Computed values

gas-phase abstraction Ir(EtCp)(CO)2 + O → Ir(cyclo[C(CH2CH2)CHCHCHCH])(CO)2 + OH by ωB97X-D3(BJ) → Hirshfeld charge q(Ir) in the first product 0.04 e, length of the new oxygen–hydrogen bond in the second reaction product 0.98 Å, Mayer bond index for the O-H bond formed in the second product 0.99, Hirshfeld charge on O in the second product -0.17 e